r²SCAN predicts that tetragonal Hf3Ni4As4 (space group I-42m) has a computed minimum direct band gap with spin-orbit coupling of 0.90 eV.
r2SCAN+rVV10 gives monoclinic Na2YAcSe4 (space group P2/m) a computed minimum direct band gap with spin-orbit coupling of 2.32 eV.
r²SCAN predicts that NaBaPtH3 (space group P63/mmc) has a computed minimum direct band gap with spin-orbit coupling of 1.84 eV.
r²SCAN gives orthorhombic Na3Ac2(BO3)3 (space group Amm2) a computed minimum direct band gap with spin-orbit coupling of 4.11 eV.
r2SCAN+rVV10 gives monoclinic KTl2In3Cl6 (space group C2/m) a computed minimum direct band gap with spin-orbit coupling of 2.21 eV.
r²SCAN predicts that monoclinic Li2ScSbSe4 (space group P2/m) has a computed minimum direct band gap with spin-orbit coupling of 1.62 eV.
r2SCAN+rVV10 predicts that BiI2F (space group Immm) has a computed minimum direct band gap with spin-orbit coupling of 1.76 eV.
r²SCAN gives trigonal RbBiOsO6 (space group P312) a computed minimum direct band gap with spin-orbit coupling of 0.82 eV.
r²SCAN gives trigonal Cd2Os(CN)6 (space group P-31m) a computed minimum direct band gap with spin-orbit coupling of 2.76 eV.
r2SCAN+rVV10 gives trigonal Rb3HgGe2Br9 (space group P-3m1) a computed minimum direct band gap with spin-orbit coupling of 0.96 eV.
r2SCAN+rVV10 gives monoclinic LaAgSn2Te4 (space group P2/m) a computed minimum direct band gap with spin-orbit coupling of 0.81 eV.
r²SCAN gives NaTl2SbO6 (space group R3) a computed minimum direct band gap with spin-orbit coupling of 0.89 eV.
r²SCAN predicts that monoclinic Pb6In10S21 (space group C2/m) has a computed minimum direct band gap with spin-orbit coupling of 1.36 eV.
r²SCAN predicts that orthorhombic RbBa2TaO5 (space group Immm) has a computed minimum direct band gap with spin-orbit coupling of 3.80 eV.
r²SCAN predicts that monoclinic Ba8Bi4O17 (space group Cm) has a computed minimum direct band gap with spin-orbit coupling of 1.29 eV.
r2SCAN+rVV10 predicts that Na2BaOTe (space group P4/mmm) has a computed minimum direct band gap with spin-orbit coupling of 1.66 eV.
r²SCAN predicts that monoclinic Ag2SnTeO6 (space group C2/m) has a computed minimum direct band gap with spin-orbit coupling of 0.17 eV.
r²SCAN predicts that Y3SbO3 (space group C2/m) has a computed minimum direct band gap with spin-orbit coupling of 1.20 eV.
r²SCAN predicts that rhombohedral Cs3K3HgF8 (space group R-3m) has a computed minimum direct band gap with spin-orbit coupling of 3.82 eV.
r²SCAN gives trigonal CaTa2O6 (space group P-31m) a computed minimum direct band gap with spin-orbit coupling of 4.75 eV.
r2SCAN+rVV10 predicts that monoclinic NaICl4 (space group C2/c) has a computed minimum direct band gap with spin-orbit coupling of 2.46 eV.
r2SCAN+rVV10 predicts that tetragonal AgSbBr6 (space group P42/m) has a computed minimum direct band gap with spin-orbit coupling of 0.68 eV.
r²SCAN predicts that cubic Mg6Bi2AsN (space group Fm-3m) has a computed minimum direct band gap with spin-orbit coupling of 0.34 eV.
r2SCAN+rVV10 gives SnGe4Te4Se (space group R3m) a computed minimum direct band gap with spin-orbit coupling of 0.65 eV.
r2SCAN+rVV10 predicts that monoclinic Rb2AgAu3I8 (space group C2/c) has a computed minimum direct band gap with spin-orbit coupling of 0.74 eV.
r2SCAN+rVV10 predicts that trigonal Ra3PoSe2 (space group P-3m1) has a computed minimum direct band gap with spin-orbit coupling of 1.65 eV.
r²SCAN predicts that orthorhombic SrPbGeO4 (space group P212121) has a computed minimum direct band gap with spin-orbit coupling of 3.74 eV.
r2SCAN+rVV10 predicts that orthorhombic Na2LiTlBr4 (space group Cmcm) has a computed minimum direct band gap with spin-orbit coupling of 4.14 eV.
r2SCAN+rVV10 gives cubic Cs2TlSbCl6 (space group Fm-3m) a computed minimum direct band gap with spin-orbit coupling of 0.89 eV.
r2SCAN+rVV10 gives IrTe2Cl (space group R3m) a computed minimum direct band gap with spin-orbit coupling of 0.94 eV.
r²SCAN predicts that triclinic NaPbP3O9 (space group P-1) has a computed minimum direct band gap with spin-orbit coupling of 4.82 eV.
r²SCAN predicts that rhombohedral Ba3WO6 (space group R-3) has a computed minimum direct band gap with spin-orbit coupling of 3.42 eV.